## reaction Ir(cod)(Cp)* → Ir(Cp)* + cod* on Ir(211) precovered with 1.6 (Cp) per nm², 1.82 nm² cell, cod: 1,5-cyclooctadiene
harmonic transition-state theory on optB88-vdW//rev-vdW-DF2 results
remark: the same calculation in rev-vdW-DF2 missed its lab check on clean surfaces' barriers; an adsorbate's ring lies on the surface, and has nearly left its metal; the barrier may be far too high, as the path may not begin at the reactant's lowest pose; the path may rise further; only an estimate, as no saddle converged; may be too fast, as any rise to the separated fragments isn't counted
200 °C forward rate constant, log10(k/s⁻¹): -13.9
300 °C forward rate constant, log10(k/s⁻¹): -8.9
400 °C forward rate constant, log10(k/s⁻¹): -5.4

## 4H-SiC, Pt substitutional on Si (PtSi), 4H polytype, charge -1, spin 3/2, on the hexagonal site of Si, about C3v symmetry, nucleus: Si with 4 C at 1.84 to 1.90 Å, 3.11 Å from the atom with the most spin, mean of 3 alike
r2SCAN on HSE06 geometries results
∫(ρ↑ − ρ↓) dV over the atom's Voronoi cell: 0.021 electrons

## gaseous P(NH2)(OtBu), name: amido(tert-butoxo)phosphorus
ωB97M-V//ωB97X-D3(BJ) results
remark: not checked against measurements
adiabatic IP: 5.76 eV

## α-quartz SiO2, Pb substitutional on Si (PbSi), spin-1/2 center with charge -1 and roughly C1 symmetry
HSE results
net unpaired spin on all oxygen atoms combined: 0.66 electrons
net unpaired spin on all lead atoms combined: 0.33 electrons
net unpaired spin on all silicon atoms combined: 0.01 electrons

## W diffusion along the coincidence interface of Ru(0001) with Si-terminated 3C-SiC(111), near-coincidence 4:3 cell, rotated through 30°, SiC layer under 1.4% and 1.4% in-plane strain
RPBE results
remark: the same calculation in r2SCAN missed its lab check; an idealized interface
migration barrier of the W_Ru–V_Ru complex in the [2-1-10] direction: 2.21 eV
migration barrier of the W_Ru–V_Ru complex in the [01-10] direction: 2.21 eV

## amorphous In-Ga-O with In:Ga = 3:1, O atom (bonded to 2 In and 1 Ga; 3.29 Å from the defect) at an O vacancy (charge 0; the missing O was bonded to 2 In and 1 Ga; nearest metals In at 1.9 Å, In at 2.1 Å, Ga at 2.1 Å, In at 3.4 Å and In at 3.5 Å)
r²SCAN results
remark: such values missed their lab check; a learned potential made the glass; it may ionize in a larger cell
oxygen-17 quadrupolar coupling C_Q: 3.97 MHz
asymmetry η_Q of the quadrupole coupling tensor: 0.37

## V_Se in the near-interface region of amorphous Al2O3 on a WSe2 monolayer, 1.6 Å deep in single-layer WSe2 (interface 1), W-coordinated site, CN = 3
TASK results
remark: one site in one model; includes a wider rearrangement of the stack; the same calculation in HSE06 missed its lab check
effective U for charge state -1: 0.65 eV

## (0001) face of wurtzite-structure ZnO after hydroxylation, carrying 5.6 OH bridges per nm², Hf atom (bonded to 3 N and C, and to 2 O of the surface) of intact adsorbed HfCp(NMe2)3, coverage = 0.92/nm2
HSE06 ΔSCF on r2SCAN+rVV10 geometries results
remark: its lab check passed, but had no case like this; the slab has an unscreened polarization field; partly dissociated, with a bond stretched by over 18%; the slab's own field lowers the top's lines by roughly 0.2 eV against the substrate's; its calibration, in a metal, may not carry over; a bond of the surface opens; less sure for a transition metal in a compound
E_B(Hf 4f7/2) (adsorbate-free surface E_vac = 0, calibrated to one experimental line): 18.11 eV